Calculated properties

Task: estimate the DFT (r2SCAN) result for lutetium orthoarsenate (LuAsO4) [#88].
Answer: electron density-of-states effective mass 0.43 mₑ, effective electron mass mn* in the direction of lowest mass 0.43 mₑ, effective electron mass mn* in the direction of largest mass 0.48 mₑ, vertical energy gap from the conduction band edge to the next band up 2.13 eV, hole density-of-states effective mass 8.50 mₑ and hole effective mass in the lightest direction 2.53 mₑ

Q: What does DFT (r2SCAN) give for AgLuSe2 [#19]?
A: The electron density-of-states effective mass is 1.09 mₑ, the effective electron mass mn* in the direction of lowest mass is 0.38 mₑ, the effective electron mass mn* in the direction of largest mass is 2.07 mₑ, the vertical energy gap from the conduction band edge to the next band up is 0.05 eV, the hole density-of-states effective mass is 0.63 mₑ and the hole effective mass in the lightest direction is 0.45 mₑ.

Task: estimate the r2SCAN+U result for La2CuFeO6 [#87].
Answer: electron density-of-states effective mass 1.89 mₑ, smallest splitting between the lowest and next conduction bands near the conduction band minimum 1.32 eV, effective electron mass mn* in the direction of lowest mass 1.00 mₑ, effective electron mass mn* in the direction of largest mass 1.41 mₑ, vertical energy gap from the conduction band edge to the next band up 1.60 eV and hole density-of-states effective mass 1.99 mₑ

Q: What does DFT (r2SCAN) give for Ba3(BO3)P [#194]?
A: The electron density-of-states effective mass is 1.76 mₑ, the effective electron mass mn* in the direction of lowest mass is 0.60 mₑ, the effective electron mass mn* in the direction of largest mass is 1.62 mₑ, the vertical energy gap from the conduction band edge to the next band up is 0.00 eV, the hole density-of-states effective mass is 4.06 mₑ and the hole effective mass in the lightest direction is 0.30 mₑ.

Task: estimate the DFT (r2SCAN) result for PbS [C2/m].
Answer: electron density-of-states effective mass 0.78 mₑ, effective electron mass mn* in the direction of lowest mass 0.32 mₑ, effective electron mass mn* in the direction of largest mass 0.52 mₑ, vertical energy gap from the conduction band edge to the next band up 0.35 eV, hole density-of-states effective mass 1.31 mₑ and hole effective mass in the lightest direction 0.23 mₑ
As measured, PbS (Fm-3m) has an electron mass of 0.1 m_e and a hole mass of 0.1 m_e (approximate).

Task: estimate the r2SCAN+D4 result for mercuric bromoiodide (HgIBr) [#59].
Answer: electron density-of-states effective mass 0.24 mₑ, smallest splitting between the lowest and next conduction bands near the conduction band minimum 1.14 eV, effective electron mass mn* in the direction of lowest mass 0.21 mₑ, effective electron mass mn* in the direction of largest mass 0.29 mₑ, vertical energy gap from the conduction band edge to the next band up 1.32 eV and hole density-of-states effective mass 1.84 mₑ

Task: estimate the r2SCAN+rVV10 result for Bi3O2SBr3 [#99].
Answer: electron density-of-states effective mass 0.44 mₑ, effective electron mass mn* in the direction of lowest mass 0.26 mₑ, effective electron mass mn* in the direction of largest mass 1.73 mₑ, vertical energy gap from the conduction band edge to the next band up 0.68 eV, hole density-of-states effective mass 0.94 mₑ and hole effective mass in the lightest direction 0.14 mₑ

Q: What does r2SCAN+rVV10 give for LiBaP [#198]?
A: The electron density-of-states effective mass is 2.93 mₑ, the effective electron mass mn* in the direction of lowest mass is 0.88 mₑ, the effective electron mass mn* in the direction of largest mass is 0.88 mₑ, the vertical energy gap from the conduction band edge to the next band up is 0.20 eV, the hole density-of-states effective mass is 4.17 mₑ and the hole effective mass in the lightest direction is 1.23 mₑ.

Task: estimate the DFT (r2SCAN) result for SrZrN2 [#129].
Answer: electron density-of-states effective mass 1.09 mₑ, effective electron mass mn* in the direction of lowest mass 0.25 mₑ, vertical energy gap from the conduction band edge to the next band up 0.93 eV, hole density-of-states effective mass 1.83 mₑ, hole effective mass in the lightest direction 0.48 mₑ and largest principal effective mass of holes 4.86 mₑ

Task: estimate the r2SCAN+rVV10 result for BaAgSb [#194].
Answer: electron density-of-states effective mass 0.976 mₑ, effective electron mass mn* in the direction of lowest mass 0.22 mₑ, effective electron mass mn* in the direction of largest mass 0.989 mₑ, vertical energy gap from the conduction band edge to the next band up 0.22 eV, hole density-of-states effective mass 0.306 mₑ and hole effective mass in the lightest direction 0.118 mₑ

Q: What does r2SCAN+rVV10 give for cadmium diphosphide (CdP2) [#98]?
A: The electron density-of-states effective mass is 0.50 mₑ, the effective electron mass mn* in the direction of lowest mass is 0.13 mₑ, the effective electron mass mn* in the direction of largest mass is 0.97 mₑ, the vertical energy gap from the conduction band edge to the next band up is 1.86 eV, the hole density-of-states effective mass is 0.97 mₑ and the hole effective mass in the lightest direction is 0.38 mₑ.

Q: What does r2SCAN+rVV10 give for ThRhBi [#216]?
A: The electron density-of-states effective mass is 0.67 mₑ, the effective electron mass mn* in the direction of lowest mass is 0.28 mₑ, the effective electron mass mn* in the direction of largest mass is 0.28 mₑ, the vertical energy gap from the conduction band edge to the next band up is 0.56 eV, the hole density-of-states effective mass is 1.02 mₑ and the hole effective mass in the lightest direction is 0.34 mₑ.

Q: What does DFT (r2SCAN) give for HgInAlS4 [#82]?
A: The electron density-of-states effective mass is 0.23 mₑ, the effective electron mass mn* in the direction of lowest mass is 0.21 mₑ, the effective electron mass mn* in the direction of largest mass is 0.30 mₑ, the vertical energy gap from the conduction band edge to the next band up is 2.35 eV, the hole density-of-states effective mass is 5.55 mₑ and the hole effective mass in the lightest direction is 1.42 mₑ.

Q: What does DFT (r2SCAN) give for MgCdO2 [#227]?
A: The electron density-of-states effective mass is 0.25 mₑ, the effective electron mass mn* in the direction of lowest mass is 0.26 mₑ, the effective electron mass mn* in the direction of largest mass is 0.26 mₑ, the vertical energy gap from the conduction band edge to the next band up is 3.48 eV, the hole density-of-states effective mass is 6.57 mₑ and the hole effective mass in the lightest direction is 2.18 mₑ.

Task: estimate the r2SCAN+rVV10 result for Tl2MgSe2 [#115].
Answer: electron density-of-states effective mass 0.80 mₑ, effective electron mass mn* in the direction of lowest mass 0.27 mₑ, effective electron mass mn* in the direction of largest mass 0.38 mₑ, vertical energy gap from the conduction band edge to the next band up 1.32 eV, hole density-of-states effective mass 1.47 mₑ and hole effective mass in the lightest direction 0.40 mₑ

Task: estimate the DFT (r2SCAN) result for K2PbO3 [Cmc21].
Answer: electron density-of-states effective mass 0.527 mₑ, effective electron mass mn* in the direction of lowest mass 0.397 mₑ, effective electron mass mn* in the direction of largest mass 0.64 mₑ, smallest vertical energy difference between the electron band and the next band near the CB edge 2.05 eV, hole density-of-states effective mass 12.078 mₑ and hole effective mass in the lightest direction 4.553 mₑ